When a Zn atom (neighbours O at 1.89, 1.95, 2.02 and 2.06 Å; nearest metal In at 3.03 Å; 2.35 Å from the defect) at interstitial H (charge +1; as a hydroxyl; nearest metals Zn at 2.4 Å, Zn at 2.4 Å, In at 2.7 Å, In at 2.9 Å and Ga at 3.0 Å) in amorphous In-Ga-Zn oxide (In:Ga:Zn = 3:1:1) is calculated with LAK ΔSCF on r²SCAN geometries (remark: not checked against measurements; a learned potential made the glass; without the cell's charged background, about 0.2 eV higher per unit of positive charge), the Zn 2p XPS binding energy shift vs. the mean over Zn atoms in the defect-free film is 0.27 eV.

We ran LAK ΔSCF on r²SCAN geometries on a Zn atom (with a share of the trapped electrons; neighbours O at 2.01, 2.05, 2.06 and 2.29 Å; nearest metal Zn at 2.63 Å; 1.67 Å from the defect) at an O vacancy with one H 2.5 Å away (charge -1; as H on metal; the missing O was bonded to 1 In and 3 Zn; the metals nearest to the vacant site are Zn at 1.5 Å, Zn at 1.7 Å, In at 2.1 Å, Zn at 2.1 Å and Zn at 3.1 Å) in a-In-Zn-O (cation ratio In:Zn = 1:3) (remark: not checked against measurements; a learned potential made the glass; it may ionize in a larger cell; metals trap two of the electrons, and in HSE06 such forms are almost never as stable as charge +1; without the cell's charged background, about 0.2 eV higher per unit of positive charge) and found that its Zn 2p XPS binding energy shift vs. the mean over Zn atoms in the defect-free film is 0.00 eV.

When a Zn atom (neighbours O at 1.90, 2.17 and 2.17 Å; H at 1.57 Å; nearest metal Zn at 2.82 Å; 1.57 Å from the defect) at interstitial H (charge -1; as H on metal; nearest metals Zn at 1.6 Å, Zn at 1.8 Å, Ga at 2.5 Å, Zn at 3.1 Å and In at 3.2 Å) in amorphous indium gallium zinc oxide with an atomic ratio of In:Ga:Zn = 1:3:6 is calculated with LAK ΔSCF on r²SCAN geometries (remark: not checked against measurements; a learned potential made the glass; usually not the lowest form at this charge; without the cell's charged background, about 0.2 eV higher per unit of positive charge), the Zn 2p XPS binding energy shift vs. the mean over Zn atoms in the defect-free film is 0.27 eV.

We ran HSE06 ΔSCF on r²SCAN geometries on a Zn atom (with a share of the trapped electrons; neighbours O at 2.00, 2.07, 2.14 and 2.25 Å; nearest metal In at 2.65 Å; 2.74 Å from the defect) at interstitial H (charge -1; as a hydroxyl; nearest metals Ga at 2.4 Å, Ga at 2.6 Å, Ga at 2.6 Å, Zn at 2.7 Å and Zn at 2.8 Å) in amorphous indium gallium zinc oxide with an atomic ratio of In:Ga:Zn = 1:1:4 (remark: not checked against measurements; a learned potential made the glass; it may ionize in a larger cell; metals trap two of the electrons, and in HSE06 such forms are almost never as stable as charge +1; includes a lasting rearrangement of the glass; without the cell's charged background, about 0.2 eV higher per unit of positive charge) and found that its Zn 2p XPS binding energy shift vs. the mean over Zn atoms in the defect-free film is 0.02 eV.

We ran LAK ΔSCF on r²SCAN geometries on a Zn atom (with a share of the trapped electrons; neighbours O at 1.91, 2.05 and 2.31 Å; nearest metal Zn at 2.34 Å; 4.9 Å from the defect) at interstitial H (charge -1; as a hydroxyl; nearest metals Zn at 2.4 Å, Zn at 2.4 Å, Zn at 2.4 Å, Zn at 2.7 Å and Ga at 2.9 Å) in a-Ga-Zn-O (cation ratio Ga:Zn = 1:2) (remark: not checked against measurements; a learned potential made the glass; it may ionize in a larger cell; metals trap two of the electrons, and in HSE06 such forms are almost never as stable as charge +1; includes a lasting rearrangement of the glass; without the cell's charged background, about 0.2 eV higher per unit of positive charge) and found that its Zn 2p XPS binding energy shift vs. the mean over Zn atoms in the defect-free film is -0.42 eV.